Q: What does TASK give for a P-site vacancy close to the Al2O3/InP(001) interface (In-terminated substrate) (2.0 Å into the InP from interface 1, its upper cation-terminated (001) face against Al2O3) (remark: one site in one model; includes a wider rearrangement of the stack; the same calculation in HSE06 missed its lab check)?
A: The transition level above valence band of InP (+1/0) is 0.94 eV and the transition level above valence band of InP (0/-1) is 1.15 eV.